## the gas-phase silylation Al(CH3)2Cl + SiH4 → Al(SiH3)(CH3)2 + HCl
transition-state theory with Eckart tunneling on r²SCAN-D4//ωB97X-D3(BJ) results
remark: not checked against measurements
log10 of the rate constant in cm³ molecule⁻¹ s⁻¹ (100 °C, high-pressure limit): -33.8
log10 of the rate constant in cm³ molecule⁻¹ s⁻¹ (200 °C, high-pressure limit): -29.3
log10 of the rate constant in cm³ molecule⁻¹ s⁻¹ (300 °C, high-pressure limit): -26.3
log10 of the rate constant in cm³ molecule⁻¹ s⁻¹ (400 °C, high-pressure limit): -24.2

## monoclinic HfO2 (P21/c), Mn on Hf's site, charge 0, spin 3/2, about C1 symmetry, nucleus: O with 1 Mn at 1.86 Å and 2 Hf at 2.08 to 2.09 Å, 1.86 Å from the atom with the most spin
r²SCAN on HSE06 geometries results
remark: in a test radical the isotropic part was over 25% off the all-electron value
isotropic ¹⁷O hyperfine coupling a: -0.50 MHz
axial ¹⁷O hyperfine coupling b (A∥ = a + 2b): 4.60 MHz